| compound | space group | system | functional | remark | result |
|---|---|---|---|---|---|
| hydrogen-terminated silicon (111) with one hydrogen atom on each outermost silicon atom | - | O atom (in C5H9O2; bonded to H and C; donating an H bond to O) of reacted acetylacetone (enol) (turned into C5H9O2 (with H from the slab, on Si)), coverage 0.87 per nm² | HSE06 ΔSCF on r2SCAN+rVV10 geometries | not checked against measurements; other products may be lower | core-level O 1s binding-energy shift (relative to O bonded to H and C in gaseous Hacac) -1.33 eV |
| rhombohedral LaAlO3 | R-3c | interstitial H, charge -1, atom: O with 2 Al at 1.92 Å and 4 La at 2.45 to 2.95 Å, 2.1 Å from the defect | r2SCAN ΔSCF | such values missed their lab check | core-level O 1s binding-energy shift (relative to the perfect crystal) -0.36 eV; initial-state part of the O 1s shift (relative to the perfect crystal) -0.23 eV; final-state (screening) part of the O 1s shift (relative to the perfect crystal) -0.13 eV |
| Al2O3 on (0001)-oriented Al0.25Ga0.75N | - | O atom (bonded to 4 Al at 1.85 to 1.97 Å; 2.2 Å from the defect's centre; 2.6 Å into the amorphous Al2O3 from the interface at the Ga face (0001) of Al0.25Ga0.75N) at an O vacancy (charge 0; 0.8 Å into the amorphous Al2O3 from the interface at the Ga face (0001) of Al0.25Ga0.75N) in a stack | r2SCAN ΔSCF on HSE06 geometries | atoms' shifts narrowly missed their lab check; one small model of the interface; the glass has partly ordered | core-level O 1s binding-energy shift (relative to the mean line inside the amorphous Al2O3 without the defect) 0.95 eV |
| InGaZnO4 in a low-density amorphous state at 5.53 g/cm³ | - | O atom (neighbours Ga at 1.81 Å (which has 4 O), Zn at 1.99 Å (4 O), In at 2.06 Å (4 O); 1.8 Å from the defect) at an O vacancy (charge +2; the missing O was bonded to 3 In and 1 Ga; nearest metals Ga at 2.1 Å, In at 2.4 Å, In at 2.4 Å, In at 2.6 Å and In at 3.1 Å) | r2SCAN ΔSCF | not checked against measurements; a learned potential made the glass; without the cell's charged background, about 0.2 eV higher per unit of positive charge | core-level O 1s binding-energy shift (relative to its element's mean in the defect-free film) 0.86 eV |